UNa5O5 (No. 12) by HSE06 -> computed minimum direct energy gap 2.91 eV
AgSeF5 (No. 9) by HSE06 -> computed minimum direct energy gap 5.51 eV, computed SOC-corrected band gap 5.42 eV, computed direct gap E_g,dir with spin-orbit coupling included 5.42 eV
PtInF7 (P21/c) by HSE06 -> computed minimum direct energy gap 3.81 eV, computed SOC-corrected band gap 3.66 eV, computed direct gap E_g,dir with spin-orbit coupling included 3.66 eV
SrTeSe2 (No. 36) by HSE06 -> computed minimum direct energy gap 0.98 eV, computed SOC-corrected band gap 0.86 eV, computed direct gap E_g,dir with spin-orbit coupling included 0.95 eV